Calculated properties

formula & space group & system & experiment & theory & remark & result \\
\hline
Al$_{3}$B$_{2}$As$_{5}$ & #44 & - & - & PET-OMat-S+D3(BJ) (machine-learned potential) & - & min. optical phonon freq. at Γ (imag. as negative) 74.92 cm^-1 \\
Y5Sc4Rh4 & I4/m & (110) surface, 8.3 Å film & - & DFT-PBEsol & - & DOS near E$_{F}$ (about ±0.2 eV) 1.350 states/eV per atom \\
(110) Sc$_{4}$HfRu surface & #123 & slab thickness = 6.8 Å & - & DFT-PBEsol & - & DOS near E$_{F}$ (about ±0.2 eV) 1.480 states/eV per atom \\
PbZrF6 & - & (110) film, about 9 Å thick & - & HSE03 & - & calculated electronic band gap 6.6 eV \\
RuIrCu$_{2}$Al$_{8}$ & #89 & Cu-site Co (next to 8 Al and 2 Ru), substitution level 1/8 & - & AM05 & doubtful: it includes the strain energy of another functional's geometry & ΔE$_{sub}$ -0.6 eV \\
Sr4Zn8SnGeSi6 & I-42m & - & - & DFT-r2SCAN & - & calculated electronic band gap 0.0 eV \\
Y6PtZn5 & Cmmm & - & - & PET-MAD-S 1.6 (machine-learned potential) & - & arithmetic mean of the Voigt and Reuss shear moduli 33.34 GPa; VRH Young's modulus 86.06 GPa; polycrystalline Poisson's ratio ν (Hill average) 0.291; polycrystalline P-wave velocity 4.155 km s⁻¹; isotropic aggregate V$_{S}$ 2.256 km s⁻¹; θ$_{D}$^el 266.3 K \\
(11$\bar{2}$0) GdZnPO surface & #166 & slab thickness = 5.8 Å & - & DFT-r2SCAN & - & electron affinity (EA) 2.9 eV \\
Cu$_{2}$ZnIn$_{2}$S$_{5}$ & #1 & In-site Hg (site 1 of 2), substitution level 1/8 & - & AM05 & doubtful: it includes the strain energy of another functional's geometry & ΔE$_{sub}$ 1.3 eV \\
(001) Sc$_{6}$Ag$_{5}$Sn surface & #71 & slab thickness = 7.2 Å & - & r2SCAN+D3(BJ) & - & DOS near E$_{F}$ (about ±0.2 eV) 0.965 states/eV per atom \\
SnPt3S5Te3 & P1 & Se substituting for Te (site 3 of 3), 1 in 6 & - & HSE06+D3(BJ) & doubtful: it includes the strain energy of another functional's geometry & ΔE$_{sub}$ -0.2 eV \\
ZrTiI$_{5}$Br & #8 & - & - & rev-vdW-DF2 & - & calculated electronic band gap 0.0 eV \\
V$_{3}$W$_{2}$Al & #123 & - & - & DFT-r2SCAN & - & DOS near E$_{F}$ (about ±0.4 eV) 0.774 states/eV per atom \\
(110) LiCl surface & #136 & slab thickness = 11.6 Å & - & DFT-r2SCAN & - & electron affinity (EA) 1.5 eV \\
OsTlO$_{3}$ & #148 & - & - & DFT-PBEsol & - & atomic volume 16 Å³/atom \\
Ta & #229 & - & - & r2SCAN+rVV10 & - & DOS near E$_{F}$ (about ±0.4 eV) 1.263 states/eV per atom \\
Au$_{3}$Ag$_{7}$Al & #143 & neutral Ag on the Au site, relative to the pure elements, supercell of 33 atoms & - & DFT-r2SCAN & - & E$_{form}$ 0.2 eV \\
V$_{2}$W$_{2}$B$_{3}$C & #8 & - & - & RPA@r2SCAN & - & formation enthalpy -0.4 eV/atom \\
(11$\bar{2}$0) NbAuAl surface & #194 & slab thickness = 8.8 Å & - & DFT-HSE06 & doubtful: it includes the strain energy of another functional's geometry & surface energy σ 1.7 J m-2 \\
InGa$_{5}$P$_{3}$As$_{3}$ & #25 & neutral P on the Ga site (next to 3 As and 1 P), relative to the pure elements, supercell of 24 atoms & - & SOGGA & doubtful & E$_{form}$ 2.3 eV \\
Ti2CrTa3C6 & C2/m & neutral Ta vacancy (site 1 of 2), 24-atom cell, from the pure elements & - & DFT-HSE06 & doubtful: it includes the strain energy of another functional's geometry & E$_{form}$ 7.2 eV \\
bridgmanite (MgSiO$_{3}$) & - & Mg-site Na, substitution level 1/8 & undoped MgSiO3 (enstatite, Pbca): band gap 8.8 eV (300 K, normal-incidence specular reflectance) & DFT-r2SCAN & - & calculated largest energy gap near the Fermi level 6.693 eV; calculated energy gap between occupied and unoccupied states 0.000 eV \\
brownmillerite Sr2In2O5 & Ima2 & Hg substituting for In (6-fold site), 1 in 8 & - & DFT-HSE06 & - & calculated energy gap between occupied and unoccupied states 0.972 eV; net μ$_{spin}$ per cell 1 μ_B; max. atomic spin moment m$_{s}$ 0.255 μ_B \\
RbIF & - & slab cut parallel to the (101) plane, approximately 8 Å thick, indexed in the ordered unit cell, with K on the outermost Rb sites & - & optB88-vdW & - & calculated electronic band gap 1.5 eV \\